Compound	Space group	Case	Theory	Remark	Result
SnGe	P-3m1	at 4 GPa	HSE06 hybrid DFT	without LO-TO splitting	highest Γ-point phonon frequency 261 1/cm
Li4RaSb2	R-3m	+1% biaxial strain in the (0001) plane, other dimensions held	DFT (PBEsol)	-	strain energy Es 1.251 meV/atom; ⟨σ∥⟩ (tension positive) 0.787 GPa